* single Al adatom on diamond(111):H with every top C atom bearing one H: r²SCAN+rVV10 d_min(adatom–H) at the lowest-energy adsorption site 2.44 Å, h_ad at the global-minimum site (zero at the clean surface's outermost atom) 2.36 Å, Bader charge at the preferred adsorption site 0.03 e, Hirshfeld spin moment (absolute value) of the adsorbed atom at its global-minimum adsorption site 0.85 μ_B